Computed values

| Formula | Space group | observed | Method | Result |
|---|---|---|---|---|
| orthorhombic Tl$_{2}$CdBr$_{2}$Cl$_{2}$ | Ama2 | - | r²SCAN+rVV10 | D$_{calc}$ 5.72 g/cm^3; decomposition energy ΔE$_{d}$ (compound minus competing phases) 47 meV atom⁻¹; atomisation energy per atom 2.77 eV atom⁻¹ |
| Hf3Se | Cmcm | - | r2SCAN | D$_{calc}$ 12.82 g/cm^3; decomposition energy ΔE$_{d}$ (compound minus competing phases) 60 meV atom⁻¹; atomisation energy per atom 6.10 eV atom⁻¹; Fermi-level density of states 0.55 per eV per atom |
| EuGe2-type calcium disilicide | P$\bar{3}$m1 | CaSi2 (C12, R-3m): density 2.5 g/cm³ | rev-vdW-DF2 | D$_{calc}$ 2.52 g/cm^3; decomposition energy ΔE$_{d}$ (compound minus competing phases) 17 meV atom⁻¹; Fermi-level density of states 0.17 per eV per atom |
| Y3Fe2Ga3O12 | Ia-3d | - | r²SCAN+U | D$_{calc}$ 5.51 g/cm^3; decomposition energy ΔE$_{d}$ (compound minus competing phases) -5 meV atom⁻¹ |
| monoclinic Tl$_{3}$NdS$_{3}$ | P2$_{1}$/m | - | r²SCAN+rVV10 | D$_{calc}$ 6.77 g/cm^3; decomposition energy ΔE$_{d}$ (compound minus competing phases) 1 meV atom⁻¹ |
| stannite Cu$_{2}$HgSiTe$_{4}$ | I$\bar{4}$2m | density 6.5416 g/cm³ (tetragonal, calculated from X-ray cell) | r²SCAN+rVV10 | D$_{calc}$ 6.53 g/cm^3; decomposition energy ΔE$_{d}$ (compound minus competing phases) 0 meV atom⁻¹; atomisation energy per atom 3.11 eV atom⁻¹ |
| AgCd15Be8O24 | P1 | - | r2SCAN | D$_{calc}$ 6.47 g/cm^3; decomposition energy ΔE$_{d}$ (compound minus competing phases) 95 meV atom⁻¹; atomisation energy per atom 4.14 eV atom⁻¹ |
| hexagonal LaNi$_{3}$In$_{2}$ | P$\bar{6}$2m | - | r2SCAN | D$_{calc}$ 8.36 g/cm^3; decomposition energy ΔE$_{d}$ (compound minus competing phases) 39 meV atom⁻¹; atomisation energy per atom 4.12 eV atom⁻¹; Fermi-level density of states 0.82 per eV per atom |
| LN-type zinc tin trioxide | - | - | r²SCAN+rVV10 | D$_{calc}$ 6.90 g/cm^3; decomposition energy ΔE$_{d}$ (compound minus competing phases) 22 meV atom⁻¹; atomisation energy per atom 4.52 eV atom⁻¹ |
| monoclinic Sr$_{7}$MnRh$_{8}$Te$_{8}$O$_{48}$ | C2 | - | r2SCAN | D$_{calc}$ 5.50 g/cm^3; decomposition energy ΔE$_{d}$ (compound minus competing phases) 45 meV atom⁻¹; atomisation energy per atom 4.53 eV atom⁻¹ |
| hexagonal YZnGa | P6$_{3}$/mmc | - | r2SCAN | D$_{calc}$ 6.18 g/cm^3; decomposition energy ΔE$_{d}$ (compound minus competing phases) 24 meV atom⁻¹; atomisation energy per atom 3.46 eV atom⁻¹; Fermi-level density of states 0.39 per eV per atom |
| orthorhombic LaAg$_{2}$ | Imma | - | r2SCAN | D$_{calc}$ 8.04 g/cm^3; decomposition energy ΔE$_{d}$ (compound minus competing phases) -35 meV atom⁻¹; atomisation energy per atom 3.52 eV atom⁻¹; Fermi-level density of states 0.80 per eV per atom |
| monoclinic ZrNbSe$_{4}$ | P2/m | - | rev-vdW-DF2 | D$_{calc}$ 5.98 g/cm^3; decomposition energy ΔE$_{d}$ (compound minus competing phases) 44 meV atom⁻¹; Fermi-level density of states 0.43 per eV per atom |
| L12 HfIr$_{3}$ | - | - | r2SCAN | D$_{calc}$ 20.47 g/cm^3; decomposition energy ΔE$_{d}$ (compound minus competing phases) -129 meV atom⁻¹; atomisation energy per atom 7.78 eV atom⁻¹; Fermi-level density of states 0.66 per eV per atom |
| Ag2HfTe3 | C2/m | - | r²SCAN+rVV10 | D$_{calc}$ 7.80 g/cm^3; decomposition energy ΔE$_{d}$ (compound minus competing phases) 22 meV atom⁻¹; atomisation energy per atom 3.92 eV atom⁻¹ |
| BaPdGe2 | Pmmn | - | r²SCAN+rVV10 | D$_{calc}$ 6.78 g/cm^3; decomposition energy ΔE$_{d}$ (compound minus competing phases) 15 meV atom⁻¹; atomisation energy per atom 4.38 eV atom⁻¹; Fermi-level density of states 0.30 per eV per atom |